| compound | case | functional | remark | result |
|---|---|---|---|---|
| underdense amorphous InGaZnO4 of density 5.24 g/cm³ | O atom (bonded to 1 In, 1 Ga and 1 Zn; to 1 In, 1 Ga and 2 Zn without the defect; 2.06 Å from the defect) at interstitial H (charge +1; as a hydroxyl; nearest metals Ga at 2.4 Å, Zn at 2.5 Å, In at 2.9 Å, Zn at 2.9 Å and Zn at 3.0 Å) | HSE06 on r²SCAN geometries | such values missed their lab check; a learned potential made the glass; includes a lasting rearrangement of the glass; the sign means little, as η is near 1 | ¹⁷O quadrupole coupling constant (C_Q) 4.27 MHz |
| product complex (PC) for RhCl3 + HI → RhCl2I + HCl (protolysis, gas phase) | S = 0 | PW6B95-D3(BJ)//ωB97X-D3(BJ) | not checked against measurements; a ground state's spin is unsure | H(298 K) − ΣH(free reactants, 298 K) -102.4 kJ mol⁻¹ |